## cubic CrGa₄ [#229]
WC results
remark: doubtful
density of states within about 0.4 eV of the Fermi energy: 0.210 states/eV per atom

## YScAg2 [P4/mmm]
DFT (PBEsol) results
density of states within about 0.4 eV of the Fermi energy: 0.930 states/eV per atom
G_Hill: 29.52 GPa
polycrystalline Young's modulus (Hill): 79.07 GPa
highest Γ-point phonon frequency of the simulation cell: 180.9 cm^-1
formation energy referenced to the Pm3̄m phases of YAg and ScAg: 23.04 meV atom⁻¹
Voigt-Reuss-Hill Poisson ratio ν_VRH: 0.339